DFT results

Calculations on HfO2 (P42/nmc) (+2.4% uniaxial strain along [001], other dimensions held) with DFT-PBEsol (remark: doubtful) yield a strain energy per atom of 5.570 meV per atom.